Computed values

Ca3AlN3 (P21/c), Ca vacancy, site 4e at 0.35 0.72 0.8 by r2SCAN with HSE06 band edges -> (-/2-) defect level above the top of the valence band 0.83 eV, (-/2-) defect level below the bottom of the conduction band 2.81 eV
Hf3O3N2 (Cm), interstitial Hf by DFT-HSE06 -> (4+/3+) defect level above the top of the valence band 2.71 eV, (4+/3+) defect level below the bottom of the conduction band 1.84 eV, (3+/2+) defect level above the top of the valence band 2.93 eV, (3+/2+) defect level below the bottom of the conduction band 1.62 eV, (2+/+) defect level above the top of the valence band 3.19 eV, (2+/+) defect level below the bottom of the conduction band 1.35 eV
stannite-type Cu2CdSnTe4, Al-for-Sn substitution by r2SCAN+rVV10 with HSE06 band edges -> (0/-) defect level above the top of the valence band 0.04 eV, (0/-) defect level below the bottom of the conduction band 0.67 eV
Li4WO5 (P-1), F-for-O substitution, site 2i at 0.28 0.01 0.25 by DFT-HSE06 (remark: further charges may be stable) -> (+/-) defect level above the top of the valence band 4.16 eV, (+/-) defect level below the bottom of the conduction band 0.90 eV
RbDyS2 (R-3m), interstitial H by DD-RSH-CAM (remark: 4f levels left out) -> (+/-) defect level above the top of the valence band 2.61 eV, (+/-) defect level below the bottom of the conduction band 1.33 eV
argutite (GeO2), N-for-O substitution adjacent to a F-for-O substitution by PBE0 -> (+/0) defect level above the top of the valence band 2.08 eV
bronze-phase TiO2, Ga-for-Ti substitution, site 4i at 0.19 0 0.78 by DFT-HSE06 -> (0/-) defect level above the top of the valence band 1.14 eV, (0/-) defect level below the bottom of the conduction band 3.24 eV
Li6Ho(BO3)3 (P21/c), Li vacancy, site 4e at 0.43 0.0 0.32 by DD-RSH-CAM (remark: further charges may be stable; 4f levels left out) -> (0/-) defect level above the top of the valence band 2.50 eV, (0/-) defect level below the bottom of the conduction band 6.62 eV
cubic diamond (C), Cl interstitial by r2SCAN with HSE06 band edges -> (+/0) defect level above the top of the valence band 1.89 eV, (+/0) defect level below the bottom of the conduction band 3.42 eV, (0/-) defect level above the top of the valence band 3.10 eV, (0/-) defect level below the bottom of the conduction band 2.21 eV
Mg2AsN3 (Cmc21), N vacancy, site 8b at 0.15 0.19 0.41 by r2SCAN with HSE06 band edges (remark: further charges may be stable) -> (2+/+) defect level above the top of the valence band 0.12 eV, (2+/+) defect level below the bottom of the conduction band 3.98 eV
TlAgTe (Pnma), Sr-for-Ag substitution by r2SCAN+rVV10 with HSE06 band edges -> (+/0) defect level above the top of the valence band 1.08 eV, (+/0) defect level below the bottom of the conduction band 0.00 eV
C17H10AgF5N4O2 (P-1), S-for-F substitution, site 2i at 0.39 0.67 0.2 by DFT-HSE06 -> (+/0) defect level above the top of the valence band 0.62 eV, (+/0) defect level below the bottom of the conduction band 2.20 eV, (0/-) defect level above the top of the valence band 1.70 eV, (0/-) defect level below the bottom of the conduction band 1.12 eV
AgCu2TaSe4 (P-42m), antisite Ta on the Cu sublattice by DFT-HSE06 -> (+/0) defect level above the top of the valence band 0.90 eV, (+/0) defect level below the bottom of the conduction band 1.41 eV, (0/-) defect level above the top of the valence band 2.18 eV, (0/-) defect level below the bottom of the conduction band 0.13 eV
K3BAs2 (C2/c), antisite B on the As sublattice by DD-RSH-CAM -> (0/-) defect level above the top of the valence band 2.01 eV, (0/-) defect level below the bottom of the conduction band 0.79 eV
ordered CdTe0.25Se0.75 (R3m), Ho-for-Cd substitution, site 3a at 0 0 0.49 by DFT-HSE06 (remark: 4f levels left out) -> (+/0) defect level above the top of the valence band 0.90 eV, (+/0) defect level below the bottom of the conduction band 0.01 eV
beta-Si3N4, antisite Si on the N sublattice adjacent to an O-for-N substitution by PBE0 (remark: some electrons of O_N–Si_N(-4) may be the host's own; O_N–Si_N(-4) may not be converged) -> (2-/4-) defect level above the top of the valence band 5.71 eV
α-Al2O3, Al vacancy adjacent to a N-for-O substitution by PBE0 (remark: N_O–v_Al(+2) can rearrange into a lower defect; N_O–v_Al(+1) can rearrange into a lower defect; N_O–v_Al can rearrange into a lower defect) -> (2+/+) defect level above the top of the valence band 2.39 eV
Cu2InAlTe4 (I-42m), N-for-Te substitution by DD-RSH-CAM -> (0/-) defect level above the top of the valence band 0.05 eV, (0/-) defect level below the bottom of the conduction band 1.43 eV
BaLa2PdO5 (P4/mbm), K on Ba's site by r2SCAN with HSE06 band edges (remark: further charges may be stable) -> (0/-) defect level above the top of the valence band 0.65 eV, (0/-) defect level below the bottom of the conduction band 3.62 eV
monoclinic ZrO2 (P21/c), La on Zr's site next to Ti on Zr's site by DFT-HSE06 (remark: the host may rearrange around La_Zr–Ti_Zr(+1)) -> (+/0) defect level above the top of the valence band 0.31 eV, (+/0) defect level below the bottom of the conduction band 4.89 eV
α-AgGaO2, Ga self-interstitial by r2SCAN with HSE06 band edges (remark: further charges may be stable) -> (3+/2+) defect level above the top of the valence band 0.31 eV, (3+/2+) defect level below the bottom of the conduction band 1.71 eV, (2+/+) defect level above the top of the valence band 0.87 eV, (2+/+) defect level below the bottom of the conduction band 1.15 eV, (+/0) defect level above the top of the valence band 1.98 eV, (+/0) defect level below the bottom of the conduction band 0.04 eV
KCdSb (P4/nmm), antisite Cd on the Sb sublattice by r2SCAN+rVV10 with HSE06 band edges -> (+/0) defect level above the top of the valence band 0.36 eV, (+/0) defect level below the bottom of the conduction band 0.01 eV
GaAl3O6 (R-3), interstitial H by r2SCAN with HSE06 band edges -> (+/-) defect level above the top of the valence band 5.02 eV, (+/-) defect level below the bottom of the conduction band 1.86 eV
smirnite (Bi2O2(TeO3)), Te vacancy by DFT-HSE06 (remark: further charges may be stable) -> (2+/+) defect level above the top of the valence band 1.26 eV, (2+/+) defect level below the bottom of the conduction band 1.88 eV, (+/-) defect level above the top of the valence band 1.54 eV, (+/-) defect level below the bottom of the conduction band 1.60 eV, (-/4-) defect level above the top of the valence band 1.70 eV, (-/4-) defect level below the bottom of the conduction band 1.44 eV
chalcopyrite AgAlTe2, antisite Te on the Al sublattice by r2SCAN+rVV10 with HSE06 band edges -> (+/0) defect level above the top of the valence band 0.54 eV, (+/0) defect level below the bottom of the conduction band 1.58 eV, (0/-) defect level above the top of the valence band 0.97 eV, (0/-) defect level below the bottom of the conduction band 1.14 eV, (-/2-) defect level above the top of the valence band 1.75 eV, (-/2-) defect level below the bottom of the conduction band 0.36 eV
monoclinic Ga2O3, Ca-for-Ga substitution adjacent to a C-for-O substitution by DFT-r2SCAN (remark: the host may rearrange around C_O–Ca_Ga(+1)) -> (+/0) defect level above the top of the valence band 2.00 eV
Ge2SeS (Pmc21), N on S's site by r2SCAN+rVV10 with HSE06 band edges (remark: further charges may be stable) -> (0/-) defect level above the top of the valence band 0.31 eV, (0/-) defect level below the bottom of the conduction band 1.24 eV
SrY2O4 (Fd-3m), O self-interstitial by DFT-HSE06 -> (+/0) defect level above the top of the valence band 0.45 eV, (+/0) defect level below the bottom of the conduction band 4.83 eV, (0/2-) defect level above the top of the valence band 2.77 eV, (0/2-) defect level below the bottom of the conduction band 2.50 eV
layered monoclinic GeSe2, Se self-interstitial by DFT-HSE06 -> (2+/0) defect level above the top of the valence band 0.28 eV, (2+/0) defect level below the bottom of the conduction band 2.23 eV
polar orthorhombic HfO2 (Pca21), Hf vacancy adjacent to a Ti-for-Hf substitution by DFT-HSE06 (remark: Ti_Hf–v_Hf(-4) may not be converged; Ti_Hf–v_Hf(-5) may not be converged; Ti_Hf–v_Hf can rearrange into a lower defect) -> (4-/5-) defect level above the top of the valence band 4.67 eV, (4-/5-) defect level below the bottom of the conduction band 1.41 eV
ZnGa2S4 (P-42m), F-for-S substitution by r2SCAN with HSE06 band edges (remark: further charges may be stable) -> (+/-) defect level above the top of the valence band 2.26 eV, (+/-) defect level below the bottom of the conduction band 0.92 eV
Pb2(BO3)Br (P321), Bi-for-Pb substitution by DFT-HSE06 -> (+/-) defect level above the top of the valence band 3.19 eV, (+/-) defect level below the bottom of the conduction band 1.09 eV